DFT results

According to LAK ΔSCF on r2SCAN geometries, an In atom (neighbours O at 2.10, 2.10, 2.21 and 2.21 Å; H at 1.85 Å; nearest metal Ga at 3.18 Å; 1.85 Å from the defect) at an O vacancy holding one H (charge +1; as H on metal; the missing O was bonded to 3 Ga; nearest metals Ga at 1.6 Å, Ga at 2.1 Å, Ga at 2.7 Å, Ga at 2.8 Å and In at 3.3 Å) in amorphous InGaZnO4 (cooled at 3 K/ps) (remark: not checked against measurements; a learned potential made the glass; includes a lasting rearrangement of the glass; without the cell's charged background, about 0.2 eV higher per unit of positive charge) has an EB(In 3d) − ⟨EB(In 3d, defect-free film)⟩ of -0.16 eV.